Simulation summary

Q: What does BEEF-vdW on rev-vdW-DF2 geometries give for an ordered monolayer of the thiol C11H25NS (R-SH → RS* + H*, R = 11-aminoundecyl, H* on a surface anion) on bare rutile SnO2(110) (remark: this kind of calculation missed its lab check; sensitive to the slab's thickness)?
A: The surface coverage that minimizes the energy per molecule (out of 2.33, 3.11 and 4.66) is 2.33 molecules/nm².

Task: estimate the rev-vdW-DF2 result for RuCl2(CO)3(ads) → RuCl(CO)3(ads) + Cl(ads) on Ru(0001) at a Si precoverage of 11.8 nm⁻² (supercell area of 1.02 nm²) (remark: this method missed its lab check on clean surfaces' barriers; the layer has a lower arrangement that the search missed; an earlier saddle may be higher).
Answer: ETS − E(gas-phase reactant) -3.34 eV and ETS(covered) − ETS(clean), both relative to the gas phase 1.47 eV